AlIn<sub>2</sub>Sb<sub>2</sub>As in P3m1, No. 156, +2.4% biaxial strain in the (0001) plane by DFT-PBEsol => strain normal to the (0001) plane -1.394 %
WGa<sub>3</sub>In<sub>3</sub>O<sub>12</sub> in R3, No. 146, -2% biaxial strain in the (0001) plane by DFT-PBE => strain normal to the (0001) plane 2.076 %
ZnHgCdS<sub>3</sub> in P3m1, No. 156, -1% biaxial strain in the (0001) plane by DFT-PBE => strain normal to the (0001) plane 0.752 %
WNbS<sub>2</sub>Se<sub>2</sub> in P3m1, No. 156, -0.8% biaxial strain in the (0001) plane by PBE+D3(BJ) => strain normal to the (0001) plane 0.204 %
ordered Sn<sub>0.2</sub>Si<sub>0.8</sub>C in P3m1, No. 156, +0.8% biaxial strain in the (0001) plane by DFT-PBEsol => strain normal to the (0001) plane -0.194 %
SnTiS<sub>4</sub> in P-3m1, No. 164, +2.4% biaxial strain in the (0001) plane by PBE+D3(BJ) => strain normal to the (0001) plane -1.600 %
PbSi<sub>4</sub>C<sub>5</sub> in R3m, No. 160, -2.4% biaxial strain in the (0001) plane by DFT-PBE => strain normal to the (0001) plane 0.599 %
PdTiGe in P-62m, No. 189, -3% biaxial strain in the (0001) plane by DFT-PBEsol => strain normal to the (0001) plane 3.747 %
ordered Sc<sub>0.8</sub>In<sub>0.2</sub>N in R-3m, No. 166, -1.6% biaxial strain in the (0001) plane by DFT-PBE => strain normal to the (0001) plane 0.745 %
NiAs-type MoN in P63/mmc, +0.5% biaxial strain in the (0001) plane by DFT-PBE => strain normal to the (0001) plane -0.285 %
wurtzite InN in P6<sub>3</sub>mc, No. 186, +1% biaxial strain in the (0001) plane by DFT-PBE => strain normal to the (0001) plane -0.747 %
Ca<sub>2</sub>BaF<sub>6</sub> in P-3m1, No. 164, +1.6% biaxial strain in the (0001) plane by DFT-PBEsol => strain normal to the (0001) plane -1.412 %
ordered Ge<sub>0.875</sub>Sn<sub>0.125</sub> in P3m1, No. 156, +3% biaxial strain in the (0001) plane by DFT-PBEsol => strain normal to the (0001) plane -1.157 %
NiBrI in R3m, No. 160, +3% biaxial strain in the (0001) plane by PBE+D3(BJ) => strain normal to the (0001) plane -1.883 %
AlTi<sub>6</sub>SiC<sub>4</sub> in P-6m2, No. 187, +1% biaxial strain in the (0001) plane by DFT-PBEsol => strain normal to the (0001) plane -0.528 %
Ga<sub>2</sub>In<sub>3</sub>AsSb<sub>4</sub> in R3m, No. 160, -0.8% biaxial strain in the (0001) plane by DFT-PBEsol => strain normal to the (0001) plane 0.472 %
CuPt-type In<sub>0.5</sub>Ga<sub>0.5</sub>As, -1.2% biaxial strain in the (0001) plane by DFT-PBEsol => strain normal to the (0001) plane 0.661 %
Zn<sub>3</sub>Cd<sub>3</sub>S<sub>4</sub>Se<sub>2</sub> in P3m1, No. 156, -2% biaxial strain in the (0001) plane by DFT-PBE => strain normal to the (0001) plane 1.390 %
ordered TiS<sub>1.5</sub>Se<sub>0.5</sub> in P3m1, No. 156, -1.5% biaxial strain in the (0001) plane by rev-vdW-DF2 => strain normal to the (0001) plane 0.917 %
ordered AlSe<sub>0.5</sub>S<sub>0.5</sub> in P-6m2, No. 187, -0.75% biaxial strain in the (0001) plane by PBE+D3(BJ) => strain normal to the (0001) plane 0.376 %
CrMoC2 in R-3m, +2% biaxial strain in the (0001) plane by DFT-PBE => strain normal to the (0001) plane -1.874 %
SnSiGe2 in R3m, -1% biaxial strain in the (0001) plane by DFT-PBEsol => strain normal to the (0001) plane 0.460 %
Al<sub>3</sub>InP<sub>2</sub>As<sub>2</sub> in R3m, No. 160, -0.75% biaxial strain in the (0001) plane by DFT-PBEsol => strain normal to the (0001) plane 0.426 %
Co<sub>2</sub>Ir in P3m1, No. 156, -3% biaxial strain in the (0001) plane by DFT-PBE => strain normal to the (0001) plane 1.849 %